Calculated properties

With PET-OMat-S+D3(BJ) (machine-learned potential), we obtain for ScCuTe2 (P3m1) (+2% strain along [11-20], no Poisson relaxation) a wavenumber of the lowest-lying optical phonon at the Brillouin zone centre (negative if imaginary) of 67.67 cm^-1.

With PET-OMAD-S+D3(BJ) (machine-learned potential), we obtain for ZrRuN2 (R-3m) (biaxially strained by -1% in the (0001) plane) a wavenumber of the lowest-lying optical phonon at the Brillouin zone centre (negative if imaginary) of 111.4 cm^-1.

With DFT-PBE, we obtain for ZnPbSeTe (P3m1) a wavenumber of the lowest-lying optical phonon at the Brillouin zone centre (negative if imaginary) of 22.13 cm^-1.

With DFT-PBEsol, we obtain for NbGa3 (I4/mmm) (at 5 GPa) a wavenumber of the lowest-lying optical phonon at the Brillouin zone centre (negative if imaginary) of 96.48 cm^-1.